| crystal | space group | system | theory | remark | result |
|---|---|---|---|---|---|
| magnesium germanium nitride(11-20) slab | No. 156 | 4.8 Å film | DFT-PBEsol | - | electron affinity 4.35 eV |
| Nb2WCN2 | No. 156 | - | DFT-PBE | doubtful | density of states within about 0.4 eV of the Fermi level 0.174 states/eV per atom |